Simulation summary

Crystal	Case	Theory	Remark	Result
wurtzite AlN with Mg on 6.25% of the cation sites and W on 2.08% of the cation sites	stress-free, one quasi-random Al44Mg3WN48 cell	r²SCAN	-	longitudinal bulk acoustic wave velocity along the c axis, open circuit 10.30 km/s
amorphous Ga2O3	O atom (bonded to 4 Ga; 2.96 Å from the defect) at an O vacancy holding one H (charge -1; as H on metal; the missing O was bonded to 3 Ga; nearest metals Ga at 1.7 Å, Ga at 1.9 Å, Ga at 2.2 Å, Ga at 2.7 Å and Ga at 3.2 Å)	r²SCAN	not checked against measurements; a learned potential made the glass; metals trap two of the electrons, and in HSE06 such forms are almost never as stable as charge +1; without the cell's charged background, about 0.2 eV higher per unit of positive charge; with the core hole its sign may differ	ΔE_B(O 1s, initial state) with respect to the pristine-film O average 0.22 eV; initial-state chemical shift of the O 1s XPS binding energy from the same atom's defect-free value -0.07 eV
gaseous BF2Br	name: bromodifluoroborane	CCSD(T)//ωB97X-D3(BJ)	not checked against measurements; the ion is at best metastable	EA_ad 0.01 eV; vertical detachment energy of the anion 1.74 eV
overlayer of CH₃C on the N-terminated (101̄1) surface of ε-TaN	surface cell area 1.12 nm²	RPBE//rev-vdW-DF2	not checked against measurements; the surface itself rearranges; lies above a mixture of thinner and denser layers in rev-vdW-DF2	adsorbate formation energy averaged over the layer, 8.0 nm⁻², with chemical potentials set by CH₄(g) and H₂(g) 2.87 eV
non-crystalline In–Ga–Zn oxide with [In]:[Ga]:[Zn] = 1:2:1	O atom (neighbours Ga at 2.00 Å (which has 5 O), Zn at 2.10 Å (5 O), In at 2.11 Å (5 O), In at 2.12 Å (5 O)), pristine structure from quench run 2, 1 eV line broadening, absolute energy scale set by the measured peak of ZnO	LAK with a full core hole on r2SCAN geometries	such values missed their lab check; a learned potential made the glass	E_onset (O K-edge, σ = 0.25 Mb) 531.65 eV; O K-edge XAS centroid (528–548 eV) 538.82 eV; position of the 1st of 4 absorption peaks at the O K edge 534.9 eV; position of the 2nd of 4 oxygen K-edge absorption peaks 537.0 eV; O K-edge absorption peak energy (3rd of 4 peaks) 540.5 eV; O K-edge NEXAFS peak position (4th of 4) 544.4 eV
Si-Si oxidation in the Si(OH)₃-SiH₃ silicon cluster model by H₂O₂(aq)	no additional explicit water molecules, 1 M etchant, stepwise oxidation	ωB97M-V/C-PCM//B3LYP-D4	this method missed its lab check	activation free energy at 25 °C (largest rise from the reactants or any earlier minimum) 125.4 kJ mol⁻¹; log₁₀(k_TST/s⁻¹) per bond (25 °C, [etchant] = 1 M) -9.2
Cl substituting for Si at the metastable form of the coincidence interface of tetragonal MoSi2(110) with O-terminated α-quartz SiO2(0001)	interfacial solute density of one atom per 1.59 nm², 9:7 surface cells in coincidence at 19°, SiO₂ side strained by 4.4% and 4%	r²SCAN	not checked against measurements; an idealized interface, with no sites tried inside the SiO2; the partner has distorted; the clean interface may be only metastable; the host has moments that may be an artifact; the conductor would break within itself first; the fracture surfaces are metastable; the bare oxygen-rich face may have a lower form	free surface segregation energy, bulk MoSi₂ substitutional site → MoSi₂ fracture surface (negative when surface-bound) -6.80 eV
non-crystalline Ga-Zn oxide of metal composition Ga:Zn = 1:5	O atom (neighbours Zn at 1.96 Å (which has 4 O), Zn at 1.97 Å (4 O), Zn at 2.03 Å (3 O), Zn at 2.07 Å (4 O); 5.45 Å from the defect) at an O vacancy holding one H (charge 0; as H on metal; the missing O was bonded to 1 Ga and 2 Zn; nearest metals Ga at 1.6 Å, Zn at 2.1 Å, Zn at 2.9 Å, Zn at 3.1 Å and Zn at 3.5 Å)	LAK on r2SCAN geometries	a learned potential made the glass; this form is never the stable one in HSE06	s contribution to the local spin moment in the PAW sphere 0.006 electrons; p-projected spin density integrated over the atomic PAW sphere 0.047 electrons